Simulation summary

formula	symmetry	theory	result
Ba2Sn3Ge	Pmm2	r2SCAN	plasma energy ħω_p 3.88 eV; RMS Fermi velocity 6.80 ×10⁵ m/s; ρ·λ 23.0 ×10⁻¹⁶ Ω m²; lowest free-carrier plasma energy 3.01 eV; maximum plasma frequency 4.29 eV; ρλ along the most favorable axis 19.2 ×10⁻¹⁶ Ω m²
Tl3Re2NBr10	I4/mmm, no. 139	r2SCAN+rVV10	E(VB) − E(VB−1) in the spin channel of the valence-band maximum 0.00 eV
radium palladium oxide Ra2PdO4	I4/mmm, no. 139	r2SCAN	Pd 4d orbital occupancy per atom 8.0; occupied Pd 4d band center relative to the Fermi level -3.53 eV; O 2p orbital occupancy per atom 5.1; occupied O 2p band center relative to the Fermi level -2.05 eV
calcium nickel rhodium germanide Ca2NiRhGe2	P-4m2, no. 115	r2SCAN	D(EF) 0.57 per eV per atom
rhodium boride RhB	Pnma, no. 62	r2SCAN	average Bader volume of Rh 12.9 Å³; average Bader volume of B 6.5 Å³
potassium lithium telluride K2Li12Te7	P-3, no. 147	r2SCAN with spin–orbit coupling	spin splitting of the valence band 0.00 meV; spin-splitting coefficient αVB 0.00 eV Å; spin-orbit-induced spin splitting in the conduction band 0.00 meV; conduction-band spin-splitting constant α 0.00 eV Å
TiCoRuGa	F-43m	r2SCAN	plasma energy ħω_p 0.93 eV; RMS Fermi velocity 2.58 ×10⁵ m/s; ρ·λ 165 ×10⁻¹⁶ Ω m²
rubidium gold zirconium telluride RbAuZrTe3	P2_1/m, no. 11	r2SCAN+rVV10	mean atomic volume 32 Å³/atom
calcium yttrium nickel arsenide CaYNi2As2	P-3m1, no. 164	r2SCAN	heat of formation -1.1 eV/atom
Sc4PI5	C2/m	r2SCAN+rVV10	calculated energy gap including spin-orbit interaction 0.00 eV
lanthanum tin oxide La10Sn4O3	I4/mmm, no. 139	r2SCAN	resistivity–mean free path product along the worst axis 48.4 ×10⁻¹⁶ Ω m²
MgCu4ZnIn2	P4/mmm	r2SCAN	shear modulus 38.7 GPa; elastic modulus 103 GPa; ν 0.33; ρ 7.91 g/cc; B 102 GPa; universal anisotropy index (5G_V/GR + KV/KR − 6) 3.6